First-principles data

With HISS, we obtain for As2La3Se (Immm) a calculated band gap of 0.00 eV.
With DFT-PBEsol, we obtain for Al3BaZn2 (P6/mmm) a density of states within about 0.2 eV of the Fermi level of 0.422 states/eV per atom, a shear modulus (Hill average) of 38.79 GPa, a Young's modulus (Hill average) of 95.84 GPa, an elastic constant C11 of 101.3 GPa, an elastic constant C12 of 28.38 GPa and an elastic constant C13 of 43.07 GPa.
With DFT-r2SCAN, we obtain for Hg4SeTe5Zn2 (Cm) a mean distance from Zn to its 4 nearest neighbours of 2.655 Å.
Calculations on Bi2CsF7 (Cmmm) (-0.75% uniaxial strain along [001]) with PET-MAD-S 1.6 (machine-learned potential) (remark: without LO-TO splitting) yield a top optical phonon of 446 cm⁻¹.
With PET-OMAD-S (machine-learned potential), we obtain for Al2AsIn2P3 (R3m) (-1.5% biaxial strain in the (0001) plane) (remark: without LO-TO splitting) a top optical phonon of 429 cm⁻¹.
Calculations on Au2GeSe3 (Cc) with DFT-r2SCAN yield a hole mass (harmonic mean over directions) of 0.758 m_e.
With DFT-HSE06, we obtain for AgInSb (Ima2) a calculated band gap of 0.00 eV.
With M06-SX, we obtain for BrISb2Zn4 (I-4) a calculated smallest direct gap of 2.029 eV.
Calculations on As2Ba2Sr (P-3m1) with SOGGA yield an elastic constant C33 of 50.89 GPa, an elastic constant C44 of 18.60 GPa, a Poisson's ratio (Hill average) of 0.318, a longitudinal speed of sound in a polycrystal of 3.313 km/s, a transverse speed of sound in a polycrystal of 1.711 km/s and an elastic Debye temperature of 175.0 K.
Calculations on H6O2ICl (R3m) with r²SCAN+D3(BJ) yield a highest zone-centre vibration of the computed cell of 3023 cm⁻¹ and an energy of mixing from H3OI and H3OCl in the R3m structure of 6.649 meV/atom.
With r²SCAN+D3(BJ), we obtain for CdI2-type titanium ditelluride (+4.5% shear strain between [1-100] and [11-20]) a density of states within about 0.2 eV of the Fermi level of 0.425 states/eV per atom, a mean Fermi velocity of 4.017 10⁵ m/s, an energy relative to the unstrained cell of 5.202 meV/atom and a shear stress of 1.416 GPa.
With evGW0@PBEsol, we obtain for calcio-olivine (dicalcium silicate) a calculated band gap of 6.80 eV.
Calculations on Ti4InGeC2 (P-6m2) with DFT-PBEsol yield a resistivity at 300 K of 18.8 μΩ cm.
With PET-OMAD-S (machine-learned potential), we obtain for CsBeBr2Cl (Cmc21) a highest zone-centre vibration of the computed cell of 555.1 cm⁻¹ and an energy of mixing from CsBeCl3 and CsBeBr3 in the Cmc21 structure of 0.070 meV/atom.
With r²SCAN+rVV10, we obtain for α-vanadium pentoxide (+3% biaxial strain in the (100) plane, other dimensions held) an energy relative to the unstrained cell of 11.95 meV/atom and a mean in-plane stress, positive in tension of 4.760 GPa.
Calculations on delafossite AgAlO2 (R-3m) with DFT-r2SCAN (remark: doubtful: the k-mesh, or the interpolation on it, may be too coarse) yield a thermal expansion coefficient along the c axis at 300 K of 3.678 10⁻⁶/K.
Calculations on K4Li2Na2SeTe3 (Fmm2) with DFT-r2SCAN yield a density of 2.996 g/cm³, a mean distance to the nearest neighbour of 3.091 Å, a lattice constant a of 9.773 Å, a lattice constant b of 9.776 Å, a lattice constant c of 15.73 Å and a mean distance from Te to its 4 nearest neighbours of 3.003 Å.
Calculations on PtBiTe (Pmn21) with HISS yield a calculated band gap of 0.00 eV. Experiment gives PtBiTe (pyrite type) a band gap of 0 eV (a metal, no gap).
With DFT-r2SCAN, we obtain for Co3Ni (Pm-3m) (remark: without LO-TO splitting) a top optical phonon of 262 cm⁻¹.
Calculations on CsRhTe2 (R-3m) with TM yield a volume of 30.2 Å³ per atom.
Calculations on LaMoN2 (P4/mmm) with r²SCAN+SOC yield a volume of 14.4 Å³ per atom.
With DFT-HSE06, we obtain for Ba3La (Pmm2) (on the lattice of Ba3Sr) (remark: doubtful) a mean Fermi velocity of 1.885 10⁵ m/s.
Calculations on AgHfPdZn (F-43m) with DFT-PBEsol yield a bulk modulus of 149 GPa.
Calculations on AlBO4Zn (I-4) (+1.6% biaxial strain in the (001) plane, other dimensions held) with DFT-r2SCAN yield a lowest optical phonon at the zone centre (negative if imaginary) of 173.7 cm⁻¹, a mean electronic relative permittivity of 2.982, a long-wavelength refractive index (mean over directions) of 1.727 and a birefringence (extraordinary less ordinary index) of -0.011.